First-principles data

SnO on MoTe2 by HSE06 with r2SCAN's spin-orbit shift => calculated energy gap of MoTe₂ 1.37 eV, calculated energy gap of SnO 3.96 eV
tetragonal HfO₂ (100) with a rhombohedral RbLaO₂ (101̄4) overlayer, coincidence cell 2 by r2SCAN+rVV10 with HSE06 band edges => VBM of RbLaO₂ relative to HfO₂ -0.122 eV, CBM of RbLaO₂ relative to HfO₂ -1.68 eV
FeCo6Ga3 in P21/m, (10-2) surface by r2SCAN meta-GGA => surface energy per unit area 1.86 J m-2
P-62m CaAgP(10-10) on P-3m1 CaZn2P2(0001) by r2SCAN+rVV10 with HSE06 band edges => VBM of CaAgP relative to CaZn₂P₂ 0.906 eV, CBM of CaAgP relative to CaZn₂P₂ -0.448 eV
hexagonal LaSeF (101̄0) with a trigonal La₂O₂Se (011̄1) overlayer by r2SCAN+rVV10 with HSE06 band edges => VBM of La₂O₂Se relative to LaSeF 0.168 eV, CBM of La₂O₂Se relative to LaSeF 0.982 eV
cubic InSb (110) with a cubic CdS (110) overlayer by r2SCAN+rVV10 with HSE06 band edges => VBM of CdS relative to InSb -1.59 eV, CBM of CdS relative to InSb 0.304 eV
Pm-3m PdCu3(111) on Fm-3m Au(111) by r2SCAN+rVV10 => work of separation (WoS) 2.77 J m-2, shortest distance across the interface 2.55 angstrom, ΔΦ (PdCu₃ relative to Au) -0.307 eV
F-43m Li2AgSb(110) on F-43m GaAs(110) by r2SCAN+rVV10 with HSE06 band edges => VBM of Li₂AgSb relative to GaAs 0.937 eV, CBM of Li₂AgSb relative to GaAs 0.296 eV
Fe₃Os/Al₂O₃ by r2SCAN meta-GGA (remark: a learned potential made the glass; this method failed a lab check: effective work function on HfO₂) => effective metal work function 4.52 eV
film of cubic HfRu (100) on PbFCl-type NdOCl (001) by r2SCAN+rVV10 => shortest distance across the interface 2.56 angstrom, interface dipole potential step ΔV 0.943 eV
tetragonal CuInSe₂ (101) with a cubic Ar (110) overlayer by r2SCAN+rVV10 with HSE06 band edges => VBM of Ar relative to CuInSe₂ -5.51 eV, CBM of Ar relative to CuInSe₂ 4.16 eV
monolayer Bi₂Se₃ on an Y (0001) electrode by r2SCAN+rVV10 (remark: the sheet didn't stay whole) => energy per unit area to separate the interface into unrelaxed slabs 5.24 J m-2, interfacial separation d_int 1.86 angstrom, contact work function 3.37 eV, VL shift on addition of the two-dimensional layer 1.42 eV
tetragonal BaTiO₃ (100) with an antifluorite Na₂O (111) overlayer by r2SCAN+rVV10 with HSE06 band edges => VBM of Na₂O relative to BaTiO₃ -0.217 eV, CBM of Na₂O relative to BaTiO₃ 0.0904 eV
Cmcm Y3Ge4(001) on P63/mmc LiO(0001) by r2SCAN+rVV10 (remark: this method failed a lab check: work of separation) => work of separation (WoS) 5.14 J m-2
film of monoclinic Y₂SiO₅ (111̄) on trigonal SrMg₂Sb₂ (0001) by r2SCAN+rVV10 => work of separation (WoS) 1.18 J m-2, shortest distance across the interface 1.95 angstrom, interface dipole potential step ΔV -1.16 eV
Ir (111) coating on fluorite-type CdF₂ (110) by r2SCAN+rVV10 with HSE06 band edges => n-SBH 1.28 eV
Fd-3m CoAl2O4(110) on Pm-3m BaSnO3(110), fit 2 by r2SCAN+rVV10 => work of separation (WoS) 3.03 J m-2, shortest distance across the interface 1.84 angstrom, interface dipole potential step ΔV 0.919 eV
In₀.₁₈₇₅Al₀.₁₂₅Ga₀.₆₈₇₅As₀.₇₅P₀.₂₅/GaAs grown on GaAs(001) by HSE06 + SOC => CBM of GaAs relative to In₀.₁₈₇₅Al₀.₁₂₅Ga₀.₆₈₇₅As₀.₇₅P₀.₂₅ -0.0626 eV, VBM of In₀.₁₈₇₅Al₀.₁₂₅Ga₀.₆₈₇₅As₀.₇₅P₀.₂₅ relative to GaAs -0.131 eV, calculated energy gap of In₀.₁₈₇₅Al₀.₁₂₅Ga₀.₆₈₇₅As₀.₇₅P₀.₂₅ 1.50 eV, calculated energy gap of GaAs 1.30 eV
film of Cr on CdSe (0001) by r2SCAN meta-GGA => interfacial energy 1.43 J m-2
hexagonal MoSe₂ (0001) with a cubic TiN (100) overlayer by r2SCAN+rVV10 with HSE06 band edges (remark: this method failed a lab check: a barrier's change between two metals on one substrate) => n-SBH 0.355 eV, p-SBH 1.05 eV
film of trigonal Te (101̄0) on delafossite CuCrO₂ (11̄02) by r2SCAN+rVV10 => work of separation (WoS) 0.572 J m-2, shortest distance across the interface 2.97 angstrom, interface dipole potential step ΔV -0.236 eV
film of monoclinic HfTe₃ (001) on orthorhombic In₄Se₃ (010) by r2SCAN+rVV10 (remark: this method failed a lab check: work of separation) => work of separation (WoS) 0.215 J m-2
tetragonal BaTiO₃ (100) with a hexagonal CdS (101̄0) overlayer by r2SCAN+rVV10 with HSE06 band edges => VBM of CdS relative to BaTiO₃ 1.55 eV, CBM of CdS relative to BaTiO₃ 0.453 eV
P-3m1 Co2AlSi2(11-20) on P63/mmc InGaO3(10-12), fit 3 by r2SCAN+rVV10 with HSE06 band edges (remark: this method failed a lab check: a barrier's change between two metals on one substrate) => n-SBH -0.229 eV, p-SBH 3.53 eV
InGaP (In content 50%)/In₀.₈₁₂₅Al₀.₀₆₂₅Ga₀.₁₂₅P grown on GaAs(001) by HSE06 + SOC => CBM of In₀.₈₁₂₅Al₀.₀₆₂₅Ga₀.₁₂₅P relative to In₀.₅Ga₀.₅P -0.210 eV, VBM of In₀.₅Ga₀.₅P relative to In₀.₈₁₂₅Al₀.₀₆₂₅Ga₀.₁₂₅P -0.0758 eV, calculated energy gap of In₀.₅Ga₀.₅P 1.94 eV, calculated energy gap of In₀.₈₁₂₅Al₀.₀₆₂₅Ga₀.₁₂₅P 1.65 eV
KTaO3/LaGa0.75Sc0.25O3 on AgNbO3(001) by a dielectric-dependent hybrid + SOC => VBM of KTaO₃ relative to LaGa₀.₇₅Sc₀.₂₅O₃ -0.109 eV, calculated energy gap of KTaO₃ 3.83 eV, calculated energy gap of LaGa₀.₇₅Sc₀.₂₅O₃ 6.49 eV
film of fcc Al (100) on tetragonal NiSi₃P₄ (100) by r2SCAN+rVV10 => shortest distance across the interface 2.35 angstrom, interface dipole potential step ΔV -0.552 eV
film of fcc Ag (100) on cubic CsF (100) by r2SCAN+rVV10 (remark: this method failed a lab check: work of separation) => work of separation (WoS) 0.324 J m-2
cubic Xe (111) with a rhombohedral Bi₂Te₂Se (0001) overlayer by r2SCAN+rVV10 with HSE06 band edges => VBM of Bi₂Te₂Se relative to Xe 2.69 eV, CBM of Bi₂Te₂Se relative to Xe -3.98 eV
film of fcc Pt (111) on rhombohedral MgCO₃ (101̄4) by r2SCAN+rVV10 (remark: this method failed a lab check: work of separation) => work of separation (WoS) 0.548 J m-2
film of cubic ThN (100) on cubic SrTiO₃ (100) by r2SCAN+rVV10 (remark: this method failed a lab check: work of separation) => work of separation (WoS) 2.04 J m-2
HgGa4Sb4Te in R3m by HSE06 hybrid DFT => calculated smallest direct band-gap energy Eg,dir 0.57 eV, calculated E_gap with SO coupling 0.30 eV